1. gaseous ZnH(OiPr)⁻, doublet, anion of: hydrido(isopropoxo)zinc: ωB97X-D3(BJ) (remark: the ion is at best metastable) Zn–H distance (center to ligand) 1.627 Å, Zn–O distance 1.904 Å, H–Zn–O angle 122 deg
2. GeH₄ + Zn(C₂H₅)₂ → GeH₃CH₂CH₃ + ZnH(C₂H₅) TS (ligand exchange, gas phase), singlet reaction channel: ωB97X-D3(BJ) forming Zn–H bond length 1.65 Å, Mayer bond order of the forming Zn-H bond 0.59
3. gaseous ZnHPh⁻, doublet, anion of: hydrido(phenyl)zinc: ωB97X-D3(BJ) (remark: the ion is at best metastable) Zn–H distance (center to ligand) 1.630 Å, Zn–C distance (center to ligand) 2.041 Å, C–Zn–H angle 125 deg
4. gaseous ZnH(OSiMe3)⁻, doublet, anion of: hydrido(trimethylsiloxo)zinc: ωB97X-D3(BJ) Zn–H distance (center to ligand) 1.641 Å, Zn–O distance 1.928 Å, H–Zn–O angle 119 deg